Within r2SCAN meta-GGA, orthorhombic ordered In₀.₄Ga₀.₂Al₀.₄N (Imm2, no. 44) is found to have a mass per unit volume of 5.624 g/cm³, a nearest-neighbor distance averaged over all atoms of 1.969 Å, a cell parameter a of 3.270 Å, a b-axis length of 3.271 Å, a c-axis length of 23.37 Å and a ⟨dNN⟩ (N site, 4-fold coordination) of 2.015 Å. Within r2SCAN meta-GGA, rhombohedral ordered Ti₁.₅Zr₁.₅Au (R32, no. 155) is found to have a mass per unit volume of 9.000 g/cm³, a nearest-neighbor distance averaged over all atoms of 2.725 Å, a cell parameter a of 7.496 Å, a c-axis length of 9.229 Å and a ⟨dNN⟩ (Zr site, 14-fold coordination) of 3.094 Å. orthorhombic Rb₂Au₂HfS₄ (C222, no. 21) was studied in HSE06 hybrid DFT, where its mass per unit volume equals 5.875 g/cm³, its nearest-neighbor distance averaged over all atoms equals 2.687 Å, its cell parameter a equals 6.038 Å, its b-axis length equals 13.55 Å, its c-axis length equals 6.021 Å and its ⟨dNN⟩ (Au site, 4-fold coordination) equals 2.570 Å. Within r2SCAN meta-GGA, trigonal CaLaPtCu (P3m1, no. 156) is found to have a mass per unit volume of 7.215 g/cm³, a nearest-neighbor distance averaged over all atoms of 2.758 Å, a cell parameter a of 4.757 Å, a c-axis length of 5.140 Å and a ⟨dNN⟩ (Pt site, 2-fold coordination) of 2.570 Å. When RuZr (Pm-3m) is measured, a = 3.25 Å (CsCl type). Within r2SCAN meta-GGA, B2 RuZr (Pm3̄m, no. 221) is found to have a mass per unit volume of 9.217 g/cm³, a nearest-neighbor distance averaged over all atoms of 2.823 Å, a cell parameter a of 3.260 Å and a ⟨dNN⟩ (Zr site, 8-fold coordination) of 2.823 Å. FrRuF6 (R-3) was studied in DFT (PBEsol), where its mass per unit volume equals 4.779 g/cm³, its nearest-neighbor distance averaged over all atoms equals 2.035 Å and its average F nearest-neighbor distance equals 1.869 Å. Within DFT (PBEsol), monoclinic Ta₃AgAu₂ (C2/m, no. 12) is found to have a mass per unit volume of 17.07 g/cm³, a nearest-neighbor distance averaged over all atoms of 2.848 Å, a cell parameter a of 9.256 Å, a b-axis length of 4.026 Å, a c-axis length of 5.801 Å and a cell angle beta (conventional cell) of 109.9 degrees. tetragonal NaAgCdGeO₄ (I4̄, no. 82) was studied in r2SCAN meta-GGA, where its mass per unit volume equals 5.386 g/cm³, its nearest-neighbor distance averaged over all atoms equals 1.953 Å, its cell parameter a equals 4.753 Å, its c-axis length equals 10.37 Å and its ⟨dNN⟩ (Ge site, 4-fold coordination) equals 1.765 Å. tetragonal ordered YTe₀.₅Se₁.₅ (P4̄m2, no. 115) was studied in r2SCAN meta-GGA, where its mass per unit volume equals 6.105 g/cm³, its nearest-neighbor distance averaged over all atoms equals 2.930 Å, its mean separation ⟨d⟩ between tellurium and its 5 closest neighbors equals 3.004 Å and its mean separation ⟨d⟩ between selenium and its 5 closest neighbors equals 3.015 Å. Within r2SCAN meta-GGA, orthorhombic PtGeS (Pca2₁, no. 29) is found to have a mass per unit volume of 9.695 g/cm³, a nearest-neighbor distance averaged over all atoms of 2.370 Å, a cell parameter a of 5.896 Å, a b-axis length of 5.936 Å, a c-axis length of 5.868 Å and a ⟨dNN⟩ (Ge site, 4-fold coordination) of 2.426 Å. Within r2SCAN meta-GGA, Cu2ZrP2 (P-3m1) is found to have a mass per unit volume of 6.042 g/cm³, a nearest-neighbor distance averaged over all atoms of 2.374 Å, a cell parameter a of 3.800 Å, a c-axis length of 6.158 Å and a ⟨dNN⟩ (Zr site, 6-fold coordination) of 2.686 Å. rhombohedral BeHg₂Zn₂S₅ (R3m, no. 160) was studied in r2SCAN meta-GGA, where its mass per unit volume equals 5.580 g/cm³, its nearest-neighbor distance averaged over all atoms equals 2.303 Å, its cell parameter a equals 3.856 Å, its c-axis length equals 48.63 Å and its ⟨dNN⟩ (Be site, 4-fold coordination) equals 2.244 Å. trigonal K₃ScNb₂O₈ (P3̄m1, no. 164) was studied in r2SCAN meta-GGA, where its mass per unit volume equals 3.461 g/cm³, its nearest-neighbor distance averaged over all atoms equals 2.035 Å, its cell parameter a equals 5.929 Å, its c-axis length equals 7.502 Å and its ⟨dNN⟩ (Sc site, 6-fold coordination) equals 2.117 Å. In the lab, Hf2SnN (P63/mmc) shows a = 3.31, c = 14.3 Å (MAX phase). Within r2SCAN meta-GGA, Hf2SnN MAX phase (P63/mmc) is found to have a mass per unit volume of 12.24 g/cm³, a nearest-neighbor distance averaged over all atoms of 2.448 Å, a cell parameter a of 3.252 Å, a c-axis length of 14.51 Å and a ⟨dNN⟩ (Hf site, 3-fold coordination) of 2.255 Å. Within HSE06 hybrid DFT, BaZnO2 (Cmcm) (at 8 GPa) is found to have a mass per unit volume of 6.738 g/cm³, a nearest-neighbor distance averaged over all atoms of 2.134 Å and a ⟨dNN⟩ (Ba site, 7-fold coordination) of 2.733 Å. Measurements on unstrained MnZrF6 (cubic, ordered ReO3 type, Fm-3m) find a density of 3.177 g/cm³ (X-ray density). cubic MnZrF₆ ((001) in-plane biaxial strain of +0.5%) was studied in HSE06 hybrid DFT, where its mass per unit volume equals 3.047 g/cm³, its nearest-neighbor distance averaged over all atoms equals 2.024 Å, its shortest F nearest-neighbour distance equals 2.009 Å, its longest F–neighbour distance in the first coordination sphere equals 2.135 Å and its strain along the (001) plane normal equals -0.174 %. Within r2SCAN meta-GGA, orthorhombic Y₄OS₃ (Cmmm, no. 65) is found to have a mass per unit volume of 5.018 g/cm³, a nearest-neighbor distance averaged over all atoms of 2.595 Å, a cell parameter a of 7.632 Å, a b-axis length of 10.74 Å, a c-axis length of 3.778 Å and a ⟨dNN⟩ (O site, 6-fold coordination) of 2.518 Å. Within HSE06 hybrid DFT, orthorhombic Na₂LiZr₃Rh₃Sn₃ (Imm2, no. 44) is found to have a mass per unit volume of 7.878 g/cm³, a nearest-neighbor distance averaged over all atoms of 2.795 Å, a cell parameter a of 4.615 Å, a b-axis length of 13.85 Å, a c-axis length of 6.541 Å and a mean separation ⟨d⟩ between lithium and its 8 closest neighbors of 2.791 Å. monoclinic In₃AlPNSb₂ (Pm, no. 6) was studied in r2SCAN meta-GGA, where its mass per unit volume equals 5.483 g/cm³, its nearest-neighbor distance averaged over all atoms equals 2.343 Å, its cell parameter a equals 5.730 Å, its b-axis length equals 4.118 Å, its c-axis length equals 8.471 Å and its cell angle beta (conventional cell) equals 91.03 degrees. tetragonal W₃TaSi₈ (P4/mmm, no. 123) was studied in r2SCAN meta-GGA, where its mass per unit volume equals 9.692 g/cm³, its nearest-neighbor distance averaged over all atoms equals 2.608 Å, its cell parameter a equals 3.222 Å, its c-axis length equals 15.80 Å and its ⟨dNN⟩ (Ta site, 10-fold coordination) equals 2.661 Å. Within r2SCAN meta-GGA, trigonal ordered Hg₀.₃₇₅Zn₀.₆₂₅S₀.₈₇₅Se₀.₁₂₅ (P3m1, no. 156) is found to have a mass per unit volume of 5.749 g/cm³, a nearest-neighbor distance averaged over all atoms of 2.391 Å, a cell parameter a of 3.952 Å, a c-axis length of 26.31 Å and a ⟨dNN⟩ (Hg site, 4-fold coordination) of 2.528 Å. Within DFT (PBEsol), orthorhombic BaPdBi₂ (Cmcm, no. 63) is found to have a mass per unit volume of 9.147 g/cm³, a nearest-neighbor distance averaged over all atoms of 2.957 Å, a cell parameter a of 4.978 Å, a b-axis length of 19.02 Å, a c-axis length of 5.074 Å and a mean first-shell distance ⟨R⟩ for the Bi site of 2.852 Å. ZrTiZn4 (F-43m) (+1.5% biaxial strain in the (001) plane) was studied in r2SCAN meta-GGA, where its mass per unit volume equals 6.925 g/cm³, its nearest-neighbor distance averaged over all atoms equals 2.695 Å, its shortest Ti nearest-neighbour distance equals 2.970 Å, its longest Ti–neighbour distance in the first coordination sphere equals 3.148 Å and its strain along the (001) plane normal equals -0.982 %. Mg3Sc3Pt2 (P-62m) was studied in r2SCAN meta-GGA, where its mass per unit volume equals 6.074 g/cm³, its nearest-neighbor distance averaged over all atoms equals 2.847 Å, its cell parameter a equals 7.477 Å, its c-axis length equals 3.376 Å and its ⟨dNN⟩ (Pt site, 11-fold coordination) equals 2.938 Å. SnSi3 (Cmcm) was studied in r2SCAN meta-GGA, where its mass per unit volume equals 3.600 g/cm³, its nearest-neighbor distance averaged over all atoms equals 2.402 Å, its cell parameter a equals 8.095 Å, its b-axis length equals 11.47 Å, its c-axis length equals 4.033 Å and its ⟨dNN⟩ (Sn site, 4-fold coordination) equals 2.583 Å. tetragonal W₂IrPt (P4/mmm, no. 123) was studied in r2SCAN meta-GGA, where its mass per unit volume equals 20.78 g/cm³, its nearest-neighbor distance averaged over all atoms equals 2.737 Å, its cell parameter a equals 2.737 Å, its c-axis length equals 8.056 Å and its smallest separation between any tungsten atom and another atom equals 2.737 Å. Experiment gives NaPrSe2 (R-3m) a = 4.268, c = 20.78 Å (NaFeO2 type). NaPrSe2 (R-3m) was studied in DFT (PBEsol), where its mass per unit volume equals 5.054 g/cm³, its nearest-neighbor distance averaged over all atoms equals 2.951 Å, its cell parameter a equals 4.218 Å, its c-axis length equals 20.58 Å and its ⟨dNN⟩ (Pr site, 6-fold coordination) equals 2.922 Å. Within r2SCAN meta-GGA, tetragonal FrRbNa₂OBr₂ (I4mm, no. 107) is found to have a mass per unit volume of 4.155 g/cm³, a nearest-neighbor distance averaged over all atoms of 2.748 Å, a cell parameter a of 4.833 Å and a mean separation ⟨d⟩ between sodium and its 2 closest neighbors of 2.416 Å. Au2HgSnSeTe3 (Cm) was studied in DFT (PBEsol), where its mass per unit volume equals 7.841 g/cm³, its nearest-neighbor distance averaged over all atoms equals 2.642 Å, its cell parameter a equals 8.973 Å, its b-axis length equals 8.963 Å, its c-axis length equals 7.619 Å and its cell angle beta (conventional cell) equals 125.7 degrees. Within DFT (PBEsol), monoclinic BaV₂O₆ (C2/m, no. 12) is found to have a mass per unit volume of 3.464 g/cm³, a nearest-neighbor distance averaged over all atoms of 1.817 Å, a cell parameter a of 11.72 Å, a b-axis length of 3.731 Å, a c-axis length of 7.466 Å and a cell angle beta (conventional cell) of 100.1 degrees. Within r2SCAN meta-GGA, tetragonal NaLaSnO₄ (P4/nmm, no. 129) is found to have a mass per unit volume of 5.614 g/cm³, a nearest-neighbor distance averaged over all atoms of 2.122 Å, a cell parameter a of 3.797 Å, a c-axis length of 14.14 Å and a ⟨dNN⟩ (Sn site, 5-fold coordination) of 2.002 Å. Within DFT (PBEsol), monoclinic CoCu₅Al₆ (C2/m, no. 12) is found to have a mass per unit volume of 5.942 g/cm³, a nearest-neighbor distance averaged over all atoms of 2.508 Å, a cell parameter a of 8.268 Å, a b-axis length of 5.875 Å, a c-axis length of 6.497 Å and a cell angle beta (conventional cell) of 107.5 degrees.